## AgAuAl2S4 in I-4, No. 82
PBEsol results
remark: doubtful: the cell and its end members may not have kept one structure
energy of mixing from AgAlS2 and AuAlS2 in the I-42d structure: -0.613 meV/atom